Computed values

isolated Bi_ad on Cl:Si(100)-(2×1) (one Si–Cl bond per dimer atom); transition-state theory on PBEsol with r²SCAN+rVV10's prefactor (remark: the same calculation in r2SCAN+rVV10 missed its lab check on barriers; the adatom is metastable, as it's lower once it enters or rearranges the surface; the prefactor is assumed, and may be tenfold off; only a scale, as the barrier is under 3 kT); k_hop,2 per path, second-easiest direction (T = 25 °C) 6.2e+10 s⁻¹; k_hop,2 per path, second-easiest direction (T = 100 °C) 8.9e+10 s⁻¹; k_hop,2 per path, second-easiest direction (T = 250 °C) 1.3e+11 s⁻¹; k_hop,2 per path, second-easiest direction (T = 400 °C) 1.7e+11 s⁻¹
single Pd atom adsorbed on Rh(110); transition-state theory on r²SCAN+rVV10 with PBEsol's prefactor (remark: this method missed its lab check on barriers; the slab's magnetism may be an artefact); k_hop,2 per path, second-easiest direction (T = 25 °C) 1.2e-11 s⁻¹; k_hop,2 per path, second-easiest direction (T = 100 °C) 5.8e-07 s⁻¹; k_hop,2 per path, second-easiest direction (T = 250 °C) 0.12 s⁻¹; k_hop,2 per path, second-easiest direction (T = 400 °C) 110 s⁻¹
single Na atom adsorbed on W(100); transition-state theory on PBEsol with r²SCAN+rVV10's prefactor (remark: the same calculation in r2SCAN+rVV10 missed its lab check on barriers; only a scale, as the barrier is under 3 kT); k_hop,2 per path, second-easiest direction (T = 400 °C) 1.2e+11 s⁻¹
isolated Au adatom on Cu(110) under 1.5% biaxial tensile strain; transition-state theory on r²SCAN+rVV10 (remark: not checked against measurements); k_hop,2 per path, second-easiest direction (T = 25 °C) 1.6e-08 s⁻¹; k_hop,2 per path, second-easiest direction (T = 100 °C) 0.00018 s⁻¹; k_hop,2 per path, second-easiest direction (T = 250 °C) 7.1 s⁻¹; k_hop,2 per path, second-easiest direction (T = 400 °C) 2600 s⁻¹